compound  space group  case  theory  result
Hf2ZrTaS8  Cm  -  HSE06+D3(BJ)  D(E) averaged from about 0.4 eV below to about 0.4 eV above EF 0.210 states/eV per atom
PtNiAgAl3  P3m1  neutral vacant Pt site, 24-atom host supercell  HSE06  D(E) averaged from about 0.4 eV below to about 0.4 eV above EF 0.288 states/eV per atom
Sc4TiMnNi6  P-3m1  -  LDA  D(E) averaged from about 0.4 eV below to about 0.4 eV above EF 0.938 states/eV per atom; spin polarization ratio near the Fermi energy -8.84 %; maximum atom-resolved spin moment 2.284 μB
Ta4Fe15NiRh4  R3m  -  v2-sregTM  D(E) averaged from about 0.4 eV below to about 0.4 eV above EF 0.925 states/eV per atom; spin polarization ratio near the Fermi energy -15.37 %; maximum atom-resolved spin moment 1.949 μB